Within HSE06+D3(BJ), Sc5SbS4Te5 [P3m1] is found to have a calculated band gap of 0.42 eV.
ordered MgS0.5Se0.5 [Pmmn] was studied in r²SCAN, where its volume equals 18.9 Å³ per atom.